When a Ga atom (neighbours O at 1.82, 1.83, 1.85 and 1.96 Å; nearest metal Zn at 2.89 Å; 2.39 Å from the defect) at interstitial H (charge +1; as a hydroxyl; nearest metals Ga at 2.4 Å, Ga at 2.4 Å, In at 2.9 Å, In at 3.1 Å and Ga at 3.1 Å) in amorphous In-Ga-Zn oxide (In:Ga:Zn = 2:2:1) is calculated with r²SCAN ΔSCF (remark: not checked against measurements; a learned potential made the glass; without the cell's charged background, about 0.2 eV higher per unit of positive charge), the core-electron binding energy shift ΔCEBE of Ga 2p from the Ga mean in the defect-free film is 0.10 eV.

When a Zr atom (bonded to 4 Cl, and to 2 O of the surface) of intact adsorbed ZrCl4 on clean amorphous InGaZnO4 (θ = 0.86 nm⁻²) is calculated with PBEsol ΔSCF on r²SCAN+rVV10 geometries (remark: not checked against measurements; one small patch, and a learned potential made the glass; less sure for a transition metal in a compound), the XPS chemical shift of Zr 3d5/2 vs. Zr bonded to 4 Cl in ZrCl4(g) is -1.09 eV.

When carbon replacing oxygen neighboring hydrogen at an interstitial site in ZrHfO4 (Pc) (polar orthorhombic phase, Hf and Zr in alternate (001) planes, charge 0, spin 1/2, on the O site with 2 Hf and 1 Zr at a mean 2.11 Å, about C1 symmetry, nucleus: Zr with 6 O at 2.05 to 2.29 Å and 1 C at 2.30 Å, 2.3 Å from the atom with the most spin) is calculated with r²SCAN on HSE06 geometries (remark: this charge is never the stable one), the ⁹¹Zr nuclear quadrupole coupling constant (NQCC) is -21.2 MHz and the atomic spin population (Voronoi partitioning) is 0.045 electrons.

We ran ωB97M-V/SMD//B3LYP-D4 on Si–O bond cleavage in the silicon oxynitride cluster model Si(NH2)(OH)2-OSiH3 by F⁻ in aqueous solution (explicit solvation by 3 further H2O, 1 mol dm⁻³ etchant, by an associative mechanism) (remark: this method missed its lab check) and found that its Gibbs free energy barrier at 25 °C (largest rise from the reactants or any preceding minimum) is 61.0 kJ/mol, its lg(k/s⁻¹) per bond from Eyring theory at 25 °C and c(etchant) = 1 mol/L is 2.1 and its log_10 of the second-order transition-state theory rate constant per bond in M⁻¹ s⁻¹ (25 °C, dilute limit) is 2.1.

When the decomposition of chemisorbed or physisorbed SiHCl to surface-bound SiCl and H on Co/Si-terminated CoSi(100) is calculated with RPBE//rev-vdW-DF2 (remark: not checked against measurements), the ΔrE for separately adsorbed species is 0.10 eV.

When In4 cluster adsorbed on monolayer WSe2 (energetically preferred flat adsorption geometry) is calculated with r²SCAN+rVV10, the d_min(In-In) in the cluster is 2.96 Å, the shortest distance to a surface Se atom is 2.91 Å, the sum of the Bader charges of the cluster atoms is 0.46 e, the total Hirshfeld spin moment of the cluster is 0.0 Bohr magnetons and the binding energy of the cluster to the surface, relative to the free cluster in the same frozen geometry (positive if bound) is 1.65 eV.

We ran LAK with a full core hole on r²SCAN geometries on an O atom (neighbours Ga at 1.82 Å (which has 4 O), Zn at 1.99 Å (5 O), In at 2.08 Å (6 O); 3.38 Å from the defect) at an O vacancy (charge 0; the missing O was bonded to 1 In and 2 Ga; nearest metals Ga at 1.5 Å, In at 1.7 Å, Ga at 2.9 Å, In at 3.0 Å and Zn at 3.2 Å) in a-In–Ga–Zn–O with cation ratio In:Ga:Zn = 4:2:3 (broadened by 1 eV, energy scale aligned to the experimental peak of ZnO) (remark: not checked against measurements; a learned potential made the glass) and found that its O K-edge σ_abs at peak 1 of 3 is 0.91 Mb, its cross section at the 2nd of 3 maxima in the O K-edge NEXAFS is 0.56 Mb and its oxygen K-edge X-ray absorption cross section at peak 3 of 3 is 0.69 Mb.

When a free-standing 1.06 nm diameter [100] nanowire of RhSi (P213) (32 atoms per repeat, as Rh16Si16, 300 K, current along the wire) is calculated with RPBE on rescaled r²SCAN geometries (remark: not checked against measurements), the ballistic conductance G with a rigid -0.2 eV shift of the Fermi level is 2.67 G₀, the ballistic conductance G with a rigid -0.1 eV shift of the Fermi level is 2.57 G₀, the ballistic conductance G with a rigid +0.1 eV shift of the Fermi level is 2.23 G₀ and the ballistic conductance G with a rigid +0.2 eV shift of the Fermi level is 2.12 G₀.

When amorphous indium gallium oxide (2:1 In:Ga) with one O replaced by F (site: O, original coordination: 2 Ga (1.92, 1.94 Å) + 1 In (2.06 Å), Fermi level: CBM, reference states: ½F2 and ½O2) is calculated with r²SCAN (remark: a learned potential made the glass; not checked against measurements; one site in one model; includes a lasting rearrangement of the glass), the formation energy in charge state +1 is -1.98 eV.

When hafnium at an interstitial site in Si-I (total magnetic moment 3 μB for q = +1 and 2 μB for q = 0) is calculated with DD-r²SCAN (remark: the spin is unsure; such barriers missed their lab check, and real ones can be far lower), the Marcus electron-capture barrier, q = +1 is 0.28 eV and the classical barrier to hole trapping by the defect in charge state 0, from configuration-coordinate curves is 2.36 eV.

When tricarbonyl(2,3-dimethylbutadiene)ruthenium adsorbed on bare Mo(110) surface (1.12 nm² supercell) is calculated with transition-state theory on r²SCAN+rVV10, the Arrhenius desorption activation energy of the intact molecule at 250 °C is 5.62 eV, the base-10 logarithm of the Arrhenius A factor for non-dissociative desorption in s⁻¹ at 250 °C is 21.5, the log10 of the molecular desorption rate constant in s⁻¹ at 150 °C is -45.5, the log10 of the molecular desorption rate constant in s⁻¹ at 250 °C is -32.7, the log10 of the molecular desorption rate constant in s⁻¹ at 350 °C is -24.0 and the log10 of the molecular desorption rate constant in s⁻¹ at 450 °C is -17.8.

We ran r²SCAN with HSE06 band edges on palladium replacing zirconium in polar orthorhombic ZrO2 (best-case growth conditions for incorporation, μ_Pd = -0.08 eV and μ_Zr = -8.99 eV with the elemental standard states as zero) (remark: not checked against measurements) and found that its defect formation energy at the valence band maximum (q = +1) is 1.12 eV, its defect formation energy at the valence band maximum (q = 0) is 2.04 eV, its defect formation energy at the valence band maximum (q = -1) is 4.18 eV, its defect formation energy at the valence band maximum (q = -2) is 6.98 eV, its defect formation energy at the valence band maximum (q = -3) is 10.77 eV and its defect formation energy at the valence band maximum (q = -4) is 14.85 eV.

We ran ωB97M-V//r²SCAN+rVV10 on tricarbonyl(2,3-dimethylbutadiene)ruthenium adsorbed on a full inhibitor layer of butylphosphonic acid (bound by BuPO3H2 + OH* → PC4H10O3* + H2O; 3.4 per nm²), less one molecule per cell, on a-SiO2 (4.1 OH/nm²) (1.45 nm² supercell) (remark: not checked against measurements; one patch of a glass that a learned potential made; the slab has a lower form) and found that its non-dissociative adsorption energy (negative if bound) is -0.93 eV.

When an O atom (bonded to 1 In and 2 Ga; 3.74 Å from the defect) at an O vacancy (charge +2; the missing O was bonded to 2 Ga and 1 Zn; nearest metals Zn at 2.1 Å, Ga at 2.7 Å, Ga at 2.9 Å, Ga at 3.3 Å and Ga at 3.3 Å) in amorphous In-Ga-Zn oxide (In:Ga:Zn = 1:2:1) is calculated with HSE06 on r²SCAN geometries (remark: such values missed their lab check; a learned potential made the glass; includes a lasting rearrangement of the glass), the C_Q(¹⁷O) is 5.86 MHz.

When one titanium atom incorporated on the silicon sublattice in the outermost plane of the silicon-terminated (011) face of IrSi (crystal axes b, a, c in order of increasing length) is calculated with RPBE on rescaled rev-vdW-DF2 geometries (remark: the same calculation in rev-vdW-DF2 missed its lab check on pure metals), the substitution energy of Ti for Si relative to bulk Ti and bulk Si is 0.29 eV.

We ran ωB97M-V/SMD//B3LYP-D4 on the intermediate in the aqueous cleavage of the Si-H bond of Si(OSiH3)3-H (a cluster model of silicon's native oxide) by water (helped by ethylenediamine) (3 further explicit waters, etchant at 1 mol/L, associative path; at this point: adduct) and found that its Wiberg bond index of the Si–H bond to the leaving group is 0.79, its IAO net charge q(Si) of the central atom is 1.61 e and its leaving-hydrogen IAO charge is -0.25 e.

When the tetragonal polymorph of ZrO2 (P42/nmc) with titanium replacing 6.25% of the host cations (polar-phase (111) in-plane lattice, ε∥ = -2%, this phase in its lowest-energy epitaxial orientation, single quasirandom Zr30Ti2O64 supercell) is calculated with DFT-LDA (remark: not checked against measurements), the direction-averaged optical permittivity is 5.63.

When selenium replacing oxygen in rutile TiO2 (P4_2/mnm) (best-case growth conditions for incorporation, μ_Se = -0.68 eV and μ_O = -3.71 eV with the elemental standard states as zero) is calculated with r²SCAN with HSE06 band edges (remark: not checked against measurements), the defect formation energy at the valence band maximum (q = +5) is -7.79 eV, the defect formation energy at the valence band maximum (q = +4) is -6.23 eV, the defect formation energy at the valence band maximum (q = +3) is -3.15 eV, the defect formation energy at the valence band maximum (q = +2) is -1.21 eV, the defect formation energy at the valence band maximum (q = +1) is 1.08 eV and the defect formation energy at the valence band maximum (q = 0) is 2.81 eV.

We ran optB88-vdW//rev-vdW-DF2 on H–O bond scission of OH* to H* + O* over the Si termination of Mo3Si(110) (remark: the same calculation in rev-vdW-DF2 missed its lab check) and found that its activation barrier relative to the adsorbed reactant is 1.06 eV.

We ran r²SCAN+rVV10 on H2Se adsorbed on the clean, buckled-dimer Ge(100)-p(2×2) surface (molecular adsorption, coverage 0.78 nm⁻²) (remark: at best metastable, as a reacted form is lower in r2SCAN+rVV10) and found that its net atoms-in-molecules (Bader) charge on the adsorbate is 0.16 e and its VL shift upon adsorption is -0.40 eV.

When the gas-phase dissociation GaCl2(dmae) → GaCl2 + dmae (dmae: 2-dimethylaminoethoxo) is calculated with r²SCAN-D4//ωB97X-D3(BJ) (remark: not checked against measurements), the energy required to break the bond at T = 0 K is 4.37 eV.

When the BH(NH2) + H channel of gas-phase BH2(NH2) dissociation is calculated with PBE0-D3(BJ)//ωB97X-D3(BJ) (remark: not checked against measurements), the energy required to break the bond at T = 0 K is 4.33 eV.

When SiHCl3 adsorbed on bare θ-TaN(0001), ending in Ta (coverage 1.12 per nm², reacted: split into SiH (on Ta) and 3 × Cl (on Ta), 3 Si-Cl bonds opened) is calculated with vdW-DF2 (remark: the same calculation in r2SCAN+rVV10 missed its lab check; the surface is metastable, as it has a lower form; other products may be lower), the reaction energy for chemisorption from the gas, with reaction at the surface (negative = exothermic) is -5.78 eV.

When one Bi atom on free-standing monolayer 1H-TaS2 with one S vacancy in the upper face is calculated with RPBE on rev-vdW-DF2 geometries (remark: the same calculation in r2SCAN+rVV10 missed its lab check), the depth of the deepest binding site below the free-atom energy (positive if bound) is 1.97 eV, the ETS − E_free atom for penetration through the sheet is 2.99 eV, the most favorable site energy, adatom on the perfect sheet as reference is -0.53 eV and the transition-state energy for passing through the sheet, relative to an adatom on the pristine sheet is 4.43 eV.

When an O atom (bonded to 4 In; 3.07 Å from the defect) at an O vacancy (charge +2; the missing O was bonded to 4 In; nearest metals In at 2.0 Å, In at 2.1 Å, In at 2.3 Å, In at 2.6 Å and In at 3.4 Å) in amorphous In-Zn oxide (In:Zn = 2:1) is calculated with r²SCAN (remark: such values missed their lab check; a learned potential made the glass), the C_Q(¹⁷O) is -2.41 MHz and the quadrupolar asymmetry parameter ηQ is 0.82.

When substitutional indium in bcc Ta is calculated with GGA-PBEsol (remark: this method missed its lab check), the diagonal component of the isotropic elastic dipole tensor, P11 = P22 = P33 (positive for lattice expansion) is 3.7 eV.

When the surface reaction NH3* + F* → NH2* + HF* on the Si-terminated TaSi2(10-12) surface is calculated with harmonic transition-state theory on optB88-vdW//rev-vdW-DF2 (remark: the same calculation in rev-vdW-DF2 missed its lab check on barriers; the saddle is mainly another motion than the bond's breaking), the log10(kf/s⁻¹) at 200 °C, per site at unit coverages is 0.2, the log10(kf/s⁻¹) at 300 °C, per site at unit coverages is 2.4, the log10(kf/s⁻¹) at 400 °C, per site at unit coverages is 3.9 and the common logarithm of the rate constant of the back reaction in s⁻¹ per site, at 300 °C and unit coverages is 6.6.

When RhF3 (R-3c) is calculated with RPBE//rev-vdW-DF2 (remark: not checked against measurements), the ΔHf(298 K) from Rh(s) and F2(g, 1 bar), harmonic approximation is -1.390 eV atom⁻¹.

We ran B2GP-PLYP-D3(BJ)//ωB97X-D3(BJ) on the gas-phase dissociation WO2H → WO2 + H (remark: not checked against measurements) and found that its energy required to break the bond at T = 0 K is 3.28 eV.

When Rh(cyclo[C(CHCH3)CHCHCHCH]) adsorbed on Rh(111) precovered with 3.0 I per nm² (surface cell area 1.01 nm²) is calculated with rev-vdW-DF2, the net QTAIM charge on the adsorbate is -0.12 e, the adsorption-induced work function change is -0.50 eV and the largest harmonic frequency of the adsorbed species is 3085 1/cm.

We ran optB88-vdW//rev-vdW-DF2 on CH2CC(O)CHCCC* + O* -> CHCC(O)CHCCC* + OH* on Ir (211) (remark: not checked against measurements) and found that its ΔrE for separately adsorbed species is 0.09 eV.

When carbon replacing nitrogen in wurtzite AlN (q = 0, S = 1/2, approximate Cs symmetry) is calculated with DD-PBE0 on HSE06 geometries, the total net spin on aluminum atoms is 0.14 electrons, the total net spin on carbon atoms is 0.61 electrons and the total net spin on nitrogen atoms is 0.24 electrons.